Formula	Space group	Case	Method	Remark	Result
amorphous In-Ga-Zn-O (In:Ga:Zn = 1:1:2)	-	O atom (neighbours Ga at 1.96 Å (which has 5 O), Zn at 2.00 Å (4 O), In at 2.06 Å (4 O)), quenched structure 8, no defects, broadening of 1 eV, energy axis shifted so the ZnO peak matches experiment	LAK with a full core hole on r²SCAN geometries	such values missed their lab check; a learned potential made the glass	O K-edge absorption threshold (taken at a cross-section of 0.25 Mb) 530.71 eV; absorption-weighted mean photon energy ⟨E⟩ at the O K edge from 528 to 548 eV 538.55 eV; location of the 1st of 3 maxima in the O K-edge absorption cross-section 534.2 eV; O K-edge XAS peak position (peak 2 of 3) 539.2 eV; O K-edge absorption peak energy (3rd of 3 peaks) 546.0 eV
β-Si3N4(0001) with 6.0 NH2 and 6.0 NH per nm²	-	etch step (*N)SiF3 + HF(g) → *NH + SiF4(g) (HF breaking the last Si-N back bond; once the site has reacted with 2 HF; the site also has a dative bond), 1.50 nm² cell	r²SCAN+rVV10	other bonds change too; the reference surface relaxed to a lower form	change in zero-point energy on adsorption, before reaction 0.02 eV; ΔZPE of reaction (separated reactants → separated products) 0.09 eV
a-InZnO (In:Zn = 5:1)	-	O atom (bonded to 3 In at 2.09 to 2.14 Å), pristine structure from quench run 5	LAK on r²SCAN geometries	such values missed their lab check; a learned potential made the glass	electric quadrupole coupling constant C_Q of the O-17 nucleus 4.34 MHz
HfZrO4	Pc	N on O's site next to W on Hf's site, polar orthorhombic phase, Hf and Zr in alternate (001) planes, charge 0, spin 1/2, on the O site with 2 Hf and 1 Zr at a mean 2.11 Å, about C1 symmetry, nucleus: O with 1 W at 2.01 Å, 1 Hf at 2.05 Å and 1 Zr at 2.19 Å, 2.01 Å from the atom with the most spin	DD-PBE0 on HSE06 geometries	the sign means little, as η is near 1	¹⁷O nuclear quadrupole coupling e²Qq/h -2.46 MHz
Si(100)-(2×1) slab fully F-capped at the dimers, one F per dimer atom	-	etch step (*Si)2(*SiF)SiF + Cl(g) → (*Si)2SiClF + *SiF• (Cl• breaking the Si-Si dimer bond), lateral cell area of 1.18 nm²	rev-vdW-DF2//r²SCAN+rVV10	not checked against measurements; without the halogen atom's spin-orbit coupling	reaction energy referenced to the separated reactants -2.22 eV
shorted metal/ferroelectric/metal capacitor with a tetragonal BaTiO3 (001) film (space group P4mm) between a SrO-ended SrRuO3(001) bottom contact and a Pt(001) top contact	-	17 cation planes thick, ending in TiO2, cubic perovskite SrRuO3 and fcc Pt strained to fit the film, abrupt single-domain model, polarized away from the top interface, at the interface that the polarization points toward	r²SCAN+rVV10	not checked against measurements	N_contacts/A for Ti(film)–Sr(electrode) 25.4 per nm²; shortest contact distance between film Ti and electrode Sr atoms 3.41 Å; mean separation of film Ti and electrode Sr atoms in contact across the interface 3.41 Å; N_contacts/A for Ba(film)–Sr(electrode) 6.4 per nm²; shortest contact distance between film Ba and electrode Sr atoms 4.00 Å; mean separation of film Ba and electrode Sr atoms in contact across the interface 4.00 Å
cubic Ni	Fm-3m, cubic	free-standing [110] nanowire (d = 0.87 nm), periodic cell containing 14 atoms	DFT (PBEsol)	-	mean relative bond-length change Δd/d0 on relaxing the ideal bulk-truncated structure -1.4 %; largest center-to-center distance between atoms across the nanowire 7.1 Å
saturated GaN(10-10) with one Ga–NH2 bond per topmost Ga and one N–H bond per topmost N	-	band of the Ga-N stretch of NH2 bonded to Ga and Hf (mixed with the Ga-N stretch of NH bonded to Ga and Hf; Hf-N stretch of NH bonded to Ga and Hf; one mode per cell) at the reacting site after the step N-H* + HfCl4 → N-HfCl3* + HCl, lateral cell size 1.0 nm²	rev-vdW-DF2	not checked against measurements; the product may have lower forms	integrated IR absorption intensity per cell, polarised along the surface normal 14 km/mol
CH3CH(CH3)OH adsorbed on Ru(0001) precovered with 1.3 dmpd per nm²	-	1.59 nm² cell, dmpd: 2,4-dimethylpentadienyl	rev-vdW-DF2	this method missed its lab check on clean surfaces; the clean surface's cell may differ in width	adsorption energy relative to that on the clean surface (positive = destabilized) 0.15 eV
a-InZnO (In:Zn = 2:1)	-	O atom (bonded to 4 In; 2.79 Å from the defect) at an O vacancy holding two H (charge +2; as one H on metal and a hydroxyl; the missing O was bonded to 4 In; nearest metals In at 2.1 Å, In at 2.3 Å, In at 2.3 Å, In at 2.7 Å and Zn at 3.7 Å)	DFT (r2SCAN)	not checked against measurements; a learned potential made the glass; without the cell's charged background, about 0.2 eV higher per unit of positive charge; with the core hole its sign may differ	initial-state O 1s binding energy relative to the average for oxygen in the defect-free film -0.14 eV; O 1s binding energy shift in the initial-state approximation, relative to the same atom without the defect 0.09 eV
arsenic-doped β-Ga2O3 (C2/m) at a doping level of 6.3×10²⁰ cm⁻³ (1.67% of the gallium sites)	-	ordered array of neutral impurities, 6 nearest-neighbor O, pure host's r2SCAN lattice, local symmetry Cs, spin-orbit coupling neglected	LAK on r²SCAN geometries	not checked against measurements; another form is close in energy, and other methods may prefer it	doped-to-undoped conduction band velocity ratio at the filling level for one electron per dopant, corrected for supercell band folding 0.96; retained spectral weight (unfolded conduction band, at the level for 1 electron/dopant) 93 %; projection of the conduction band onto As atoms at the Fermi energy for one electron per dopant atom 1.0 %; pre-doping CB weight on the replaced atom at EF for 1 e⁻ per dopant 0.9 %
fluorinated monoclinic HfO2(-111) surface (18.3 F/nm²)	-	F atom (bonded to Si, and to Hf of the surface) of intact adsorbed SiF4, at a coverage of 0.76/nm²	PBEsol ΔSCF on r²SCAN+rVV10 geometries	not checked against measurements; the surface is metastable, as it has a lower form	F 1s binding energy shift relative to F bonded to Si in gas-phase SiF4 -0.35 eV
H-covered AlN(000-1)	-	reaction GaH(g) + H* → GaH2* (insertion in a surface bond) at a surface N atom, H on three top atoms in four, 1.00 nm² cell	rev-vdW-DF2//r²SCAN+rVV10	not checked against measurements	activation barrier from the adsorbed state 1.26 eV; ΔETS with reactants at infinite separation as reference -0.07 eV; ΔE‡_rev 1.32 eV
amorphous In-Ga oxide (In:Ga = 1:2)	-	O atom (bonded to 1 In and 2 Ga; to 2 In and 2 Ga without the defect; 2.96 Å from the defect) at an O vacancy holding one H (charge -1; as H on metal; the missing O was bonded to 3 Ga; nearest metals Ga at 1.6 Å, Ga at 2.1 Å, Ga at 2.9 Å, In at 3.1 Å and In at 3.4 Å)	DFT (r2SCAN)	such values missed their lab check; a learned potential made the glass; metals trap two of the electrons, and in HSE06 such forms are almost never as stable as charge +1; includes a lasting rearrangement of the glass	electric quadrupole coupling constant C_Q of the O-17 nucleus 6.14 MHz; EFG asymmetry parameter η 0.44
Mg3CdTe4	P-43m	Ga on Mg's site, an ordered alloy	r²SCAN+rVV10	this charge state isn't settled	shortest Ga–Te bond length, q = 0 2.81 Å; displacement of Ga from the lattice site in charge state 0 0.01 Å; shortest Ga–Te bond length, q = -1 2.87 Å; displacement of Ga from the lattice site in charge state -1 2.02 Å
gas-phase dissociative electron attachment e⁻ + MnCp(CO)(NCMe) → Mn(CO)(NCMe) + Cp⁻	-	NCMe: acetonitrile	PBE0-D3(BJ)//ωB97X-D3(BJ)	not checked against measurements; a ground state's spin is unsure	reaction threshold energy from thermochemistry at 0 K 1.13 eV